Crystal & Space group & System & Method & Remark & A$_{iso}$(¹¹⁵In) [MHz] & Axial component of the ¹¹⁵In hyperfine tensor, (A∥ − a$_{iso}$)/2 [MHz] \\
\hline
bixbyite In2O3 & Ia-3 & Al on In's site next to Mo on In's site, charge +2, spin 1/2, on the In site with 6 O at a mean 2.18 Å and the In site with 6 O at a mean 2.19 Å, about C1 symmetry, nucleus: In with 6 O at 2.12 to 2.38 Å, 3.35 Å from the atom with the most spin & HSE06 & rough, as it's sensitive to the k-mesh; the isotropic part lacks core polarization & 36.3 & 0.51 \\